compound & system & functional & remark & vacancy-mediated migration barrier into an adjacent W vacancy [eV] \\
\hline
Mg at an W site in a-W39Si23N38 & mean over sites & RPBE on r2SCAN geometries & not checked against measurements; a learned potential made the glass; some hops don't start from their lowest state; some hops end in hardly any well; sites were chosen for an easy hop of the host's atom & 0.44 \\